Task: estimate the PBEsol result for Co2InCu [Cm] (on the lattice of Co2AgCu).
Answer: magnetic moment 0.6 μB/atom

Q: What does PBEsol give for MgMnTe2 [Cm] (+2.25% uniaxial strain along [001], other dimensions held)?
A: The magnetic moment is 0.0 μB/atom.

Q: What does r2SCAN give for Na2CrP2O8 [Pba2]?
A: The magnetic moment is 0.2 μB/atom.

Q: What does r2SCAN give for TiReSe4 [P-6m2]?
A: The magnetic moment is 0.1 μB/atom.

Q: What does vdW-DF-cx give for Sc2V2CoCu [P4/mmm]?
A: The magnetic moment is 0.1 μB/atom.

Task: estimate the PBE result for Ta3FeS6 [P6_322].
Answer: magnetic moment 0.0 μB/atom

Task: estimate the PBE+U result for K4Co3O5 [P-1].
Answer: magnetic moment 0.0 μB/atom

Q: What does PBE give for bilayer strontium ruthenate [I4/mmm] (-2.25% biaxial strain in the (100) plane, other dimensions held)?
A: The magnetic moment is 0.3 μB/atom.